Relaxed structures from a DFT study of the aqueous cleavage of the Hf-O bond of Hf(OH)F2-OHf(OH)3 (a cluster model of HfO2) by HF2⁻; 3 further explicit waters

They can include metastable forms and fragments. Learned potentials proposed many of the starting structures.

The reactants' complex (4 F, 11 H, 2 Hf and 8 O atoms, charge -1, singlet), relaxed in B3LYP-D4 in a continuum of water:
25
pbc="F F F"
O -0.31 -0.917 2.583
Hf -0.733 0.786 1.278
O -2.248 -0.317 0.468
O -1.254 2.015 2.748
O 1.14 0.689 0.682
Hf 2.435 -0.026 -0.628
O 1.989 0.533 -2.479
F 3.841 1.367 -0.293
F 3.782 -1.447 -0.191
F -0.498 1.486 -2.598
F 0.53 -2.812 1.366
O 1.105 -1.804 -0.89
O -1.205 -1.013 -1.986
O -1.106 2.203 -0.356
H -1.007 -1.205 3.194
H -2.576 -1.101 0.933
H -0.681 2.623 3.237
H 1.089 0.924 -2.611
H -0.966 -0.111 -2.312
H 0.87 -2.251 -0.012
H 0.236 -1.565 -1.331
H 0.061 -1.787 2.073
H -1.677 -0.827 -1.137
H -0.844 1.921 -1.34
H -1.974 2.635 -0.397

The products' complex (4 F, 11 H, 2 Hf and 8 O atoms, charge -1, singlet), relaxed in B3LYP-D4 in a continuum of water:
25
pbc="F F F"
O 0.451 2.31 -2.543
Hf 0.087 0.456 -1.999
O -0.466 -1.659 -1.443
O -1.604 0.844 -0.906
O 1.754 0.254 -0.867
Hf -0.221 -1.192 2.531
O -1.263 -2.06 0.949
F 0.79 -0.037 3.847
F 1.434 -1.352 1.354
F 0.244 -2.886 3.485
F -1.934 -0.982 3.564
O -0.64 0.803 1.588
O 1.571 2.232 1.02
O 0.129 -0.394 -3.836
H 0.587 3.21 -2.85
H 0.109 -2.389 -1.717
H -2.368 0.252 -0.956
H -2.223 -2.18 0.966
H 1.381 3.089 0.609
H -1.082 0.8 0.688
H 0.144 1.411 1.481
H 1.721 -0.422 -0.158
H -0.784 -1.853 -0.485
H 0.447 0.132 -4.584
H 1.736 1.613 0.262

An intermediate (4 F, 11 H, 2 Hf and 8 O atoms, charge -1, singlet), relaxed in B3LYP-D4 in a continuum of water:
25
pbc="F F F"
O -0.16 2.993 -0.936
Hf -0.37 1.439 0.316
O 0.292 2.409 1.936
O -2.394 1.539 0.693
O 1.557 0.57 -0.246
Hf 2.447 -1.377 -0.713
O 1.411 -2.16 0.931
F 0.75 -1.748 -1.814
F 4.04 -0.935 0.432
F 3.227 -3.15 -1.245
F 3.303 -0.478 -2.315
O -3.607 -0.435 -0.647
O -1.066 0.11 -1.405
O -0.462 -0.508 1.47
H -0.222 3.004 -1.9
H -3.312 0.288 -0.028
H -2.714 1.794 1.57
H 1.881 -2.425 1.735
H 0.267 -1.212 1.3
H 0.391 2.088 2.842
H -3.699 -1.225 -0.093
H -1.971 -0.271 -1.274
H 2.174 1.294 -0.44
H -0.451 -0.635 -1.624
H -1.314 -0.97 1.455

An intermediate (4 F, 11 H, 2 Hf and 8 O atoms, charge -1, singlet), relaxed in B3LYP-D4 in a continuum of water:
25
pbc="F F F"
O 3.56 -0.297 0.911
Hf 1.734 0.244 0.259
O 0.988 -0.139 2.447
O 2.124 0.581 -1.715
O 0.377 -1.106 -0.137
Hf -1.457 -1.866 0.164
O -2.206 0.235 0.522
F -3.411 -2.256 0.602
F -1.028 -1.892 2.179
F -1.025 -3.8 -0.081
F -1.9 -1.585 -1.804
O -0.382 0.528 -2.934
O -1.211 2.192 -0.867
O 1.107 2.165 0.596
H 3.779 -1.123 1.364
H 1.634 -0.369 3.133
H 2.746 1.251 -2.031
H -3.163 0.355 0.619
H -0.944 1.694 -1.678
H -0.835 -0.267 -2.587
H 0.536 0.488 -2.569
H -1.854 1.02 -0.019
H 0.27 -0.819 2.484
H 0.929 2.465 1.499
H -0.368 2.299 -0.357

An intermediate (4 F, 11 H, 2 Hf and 8 O atoms, charge -1, singlet), relaxed in B3LYP-D4 in a continuum of water:
25
pbc="F F F"
O 2.301 2.032 -1.398
Hf 0.901 1.318 -0.08
O -0.617 1.724 -1.753
O 0.58 3.121 0.791
O -0.64 0.269 0.659
Hf -1.176 -1.512 1.357
O 0.769 -1.346 2.481
F -1.23 -3.338 2.29
F -2.825 -1.706 0.193
F -0.126 -2.482 -0.145
F -2.256 -0.766 2.888
O 2.168 0.491 1.338
O -2.568 -0.092 -2.044
O 1.222 -0.618 -1.367
H 2.597 1.717 -2.261
H -1.354 1.056 -1.865
H -0.056 3.239 1.51
H 1.267 -2.135 2.747
H -3.432 0.308 -2.222
H 3.122 0.402 1.21
H -0.279 1.924 -2.639
H 1.423 -0.671 2.08
H -2.703 -0.65 -1.246
H 2.138 -0.875 -1.552
H 0.774 -1.409 -0.97

An intermediate (4 F, 11 H, 2 Hf and 8 O atoms, charge -1, singlet), relaxed in B3LYP-D4 in a continuum of water:
25
pbc="F F F"
O 0.043 1.149 1.48
Hf -0.382 1.271 -0.819
O 1.636 1.672 -1.094
O -2.449 -1.764 1.258
O -0.002 -0.699 -0.763
Hf 1.241 -2.059 -0.019
O -2.433 0.556 -0.08
F 2.873 -3.098 0.665
F 1.365 -3.108 -1.737
F -0.205 -3.279 0.714
F 1.254 -1.125 1.833
O 2.812 -0.579 -0.66
O -1.003 1.398 -2.744
O -1.002 3.146 -0.257
H 0.509 1.897 1.884
H 2.454 0.366 -0.818
H -3.231 -2.307 1.074
H -2.972 1.181 0.43
H -1.235 3.516 0.603
H 2.042 2.506 -0.822
H 3.665 -0.513 -0.205
H 0.542 0.327 1.727
H -1.681 -2.339 1.051
H -1.39 2.201 -3.118
H -2.454 -0.315 0.412

An intermediate (4 F, 11 H, 2 Hf and 8 O atoms, charge -1, singlet), relaxed in B3LYP-D4 in a continuum of water:
25
pbc="F F F"
O -2.088 -0.396 -1.927
Hf -0.859 1.107 -1.405
O -0.939 2.228 -3.05
O -1.973 2.042 -0.049
O 0.528 -0.439 -0.904
Hf 0.245 -2.198 0.358
O -1.167 -2.923 -0.891
F -1.149 -1.195 1.44
F 0.284 -3.66 1.723
F 1.645 1.449 1.608
F 1.849 -2.999 -0.538
O -0.896 1.337 2.469
O 0.986 2.208 -0.674
O 1.706 -1.059 1.678
H -1.897 -1.316 -1.651
H -0.595 1.981 -3.92
H -1.712 1.922 0.893
H -0.988 -3.519 -1.632
H 1.72 -0.039 1.648
H 0.052 1.462 2.221
H -1.062 0.405 2.22
H 0.938 3.177 -0.695
H 1.294 1.938 0.266
H 2.625 -1.361 1.739
H 1.454 -0.152 -0.928

An intermediate (4 F, 11 H, 2 Hf and 8 O atoms, charge -1, singlet), relaxed in B3LYP-D4 in a continuum of water:
25
pbc="F F F"
O 1.168 -2.545 0.125
Hf 1.631 -0.764 -0.69
O 1.384 1.368 -1.397
O 3.404 -0.359 0.186
O 0.471 0.139 0.939
Hf -1.451 -0.245 1.831
O -2.233 -0.828 0.005
F -0.782 0.627 3.525
F -0.8 -2.092 2.259
F -3.249 -0.392 2.707
F -0.722 2.56 -0.881
O -1.909 1.824 1.129
O 2.459 -1.29 -2.456
O -0.386 -0.93 -1.774
H 0.555 -2.591 0.878
H 0.506 1.873 -1.196
H 3.611 -0.518 1.117
H 0.807 1.023 1.154
H -3.085 -0.525 -0.338
H 1.625 1.557 -2.316
H -1.882 2.546 1.774
H 2.005 -1.456 -3.293
H -1.407 2.152 0.273
H -0.548 -0.245 -2.44
H -1.172 -0.889 -1.122

The products' complex (4 F, 11 H, 2 Hf and 8 O atoms, charge -1, singlet), relaxed in B3LYP-D4 in a continuum of water:
25
pbc="F F F"
O -2.548 -2.116 1.449
Hf -1.796 -1.232 -0.188
O -1.19 0.506 1.073
O 0.304 -1.819 0.277
O -0.691 0.001 -1.764
Hf 2.586 1.512 0.106
O 2.155 -0.303 1.072
F 1.821 0.614 -1.594
F 4.425 0.924 -0.524
F 3.397 2.248 1.799
F 2.828 3.278 -0.865
O 0.64 2.158 0.607
O -1.893 -2.819 -1.421
O -3.431 -0.256 -0.846
H -3.346 -1.873 1.937
H 0.276 0.229 -1.7
H 0.707 -2.548 -0.218
H 2.331 -0.436 2.014
H 0.291 3.008 0.306
H -1.244 0.401 2.035
H -0.436 1.203 0.873
H -1.455 -2.923 -2.277
H -1.143 0.78 -2.123
H 1.068 -1.2 0.616
H -3.657 0.662 -0.646

The reactants' complex (4 F, 11 H, 2 Hf and 8 O atoms, charge -1, singlet), relaxed in B3LYP-D4 in a continuum of water:
25
pbc="F F F"
O -1.488 -1.143 1.233
Hf -1.543 0.695 -0.006
O -1.917 -0.624 -1.529
O -1.207 1.456 2.058
O 0.185 1.224 -0.686
Hf 1.942 0.296 -1.18
O 1.948 0.883 -3.11
F 3.14 1.699 -0.416
F 3.433 -1.038 -1.495
F 0.997 0.829 2.812
F 0.367 -2.676 0.674
O 0.635 -1.522 -1.621
O 1.942 -0.583 0.928
O -2.833 2.166 -0.396
H -1.495 -1.034 2.197
H -2.581 -1.326 -1.5
H -1.341 2.408 2.188
H 1.306 1.498 -3.49
H 1.429 -1.433 0.965
H 0.571 -2.113 -0.815
H -0.314 -1.251 -1.766
H -0.742 -1.827 1.012
H 1.579 -0.008 1.678
H -0.24 1.209 2.432
H -3.771 2.217 -0.167
